First-principles data

formula & space group & case & functional & remark & ionisation energy [eV] \\
\hline
PtPd3Se8 & C2/m & sheet, 1 layer & HSE06+D3(BJ) & doubtful: this k-mesh is coarse for a metal & 5.87 \\
In3AlN3P & P3m1 & (11-20) surface, 5.3 Å film & HSE06 hybrid DFT & - & 5.56 \\
Ti₂WSiC₄ & P3m1 & (112̄0) slab, 4.8 Å slab & HSE06 hybrid DFT & doubtful: this k-mesh is coarse for a metal & 4.29 \\
lithium uranium nitride LiUN₂ & I4₁/amd & (0 0 1) slab, 5.5 Å slab & r2SCAN meta-GGA & - & 2.07 \\
Ba2CuGe2O7 & P-421m & (100) surface, 12.7 Å film & HSE06 hybrid DFT & - & 5.13 \\
zinc chromium oxide Zn₂Cr₃O₈ & C2/m & (1 0 0) slab, 9.5 Å slab & HSE06 hybrid DFT & - & 7.12 \\
K₃OBr & P4/mbm & (1 0 0) slab, 18.2 Å slab & HSE06 hybrid DFT & - & 2.22 \\
strontium magnesium phosphide SrMg₂P₂ & P3̄m1 & (112̄0) slab, 6.4 Å slab & mBEEF & - & 4.42 \\
La2AuP2O & C2/m & (110) surface, 11.9 Å film & HSE06 hybrid DFT & - & 3.04 \\
Mg2RuH6 & Fm-3m & (111) surface, 11.4 Å film & GGA-PBEsol & - & 5.32 \\
Sc₄C₂SSe & P6̄m2 & (112̄0) slab, 3.4 Å slab & HSE06 hybrid DFT & - & 4.75 \\
scandium iodide ScI₃ & - & ultrathin sheet & r2SCAN meta-GGA & - & 6.61 \\
Zn₆S₅Se & P31m & (101̄0) slab, 5.7 Å slab & GGA-PBEsol & - & 6.13 \\
magnesium tantalum nitride Mg₂TaN₃ & C2/c & (1 1 0) slab, 5.0 Å slab & vdW-DF-C09 & - & 4.33 \\
strontium tin selenide SrSn₂Se₃ & - & slab model of the (010) surface, thickness ≈ 11 Å, indices referred to the ordered cell, Te substituted for the outermost Se & optB88-vdW & - & 4.73 \\
magnesium mercury selenide Mg₂HgSe₃ & Cc & (0 1 0) slab, 6.4 Å slab & rev-vdW-DF2 & - & 6.06 \\
indium gallium aluminum oxide InGaAl₂O₆ & C2/c & (0 0 1) slab, 7.8 Å slab & TM & - & 6.60 \\
BaMg2Bi2 & I4/mmm & (101) surface, 4.4 Å film & HSE06 hybrid DFT & - & 4.10 \\
strontium sulfide SrS₃ & Aea2 & (0 1 0) slab, 12.1 Å slab & DFT-LDA & - & 5.00 \\
geikielite (TiMgO₃) & - & (101̄1) slab, 16.7 Å slab & TASK & - & 6.31 \\
Al₃GaN₂P₂ & P3m1 & (112̄0) slab, 8.7 Å slab & PBEsol+D3(BJ) & - & 5.01 \\
Sn4GeS5Se5 & - & neutral Se-on-S antisite (site 4 of 5) in a sheet, 30-atom cell & HSEsol & doubtful & 6.82 \\
SrS₂O₆ & - & Cl atom occupying a S lattice site in a sheet, dopant: Cl, 7.14% & HSE06 hybrid DFT & - & 6.92 \\
Al₂B₂P₃Sb & R3m & (112̄0) slab, 9.1 Å slab & HSE06 hybrid DFT & - & 5.39 \\